PBEsol on HSE06 geometries predicts that $\mathrm{Ir_{Ga}}$ in zincblende GaAs (charge +1, spin 1/2, about C3v symmetry, nucleus: As with 4 Ga at 2.45 to 2.46 Å, 6.14 Å from the atom with the most spin, mean of 3 alike) (remark: sensitive to the k-mesh) has a C$_{Q}$(⁷⁵As) of 14.6 MHz and a spin-up minus spin-down electron count in the atom's Voronoi cell of 0.017 electrons.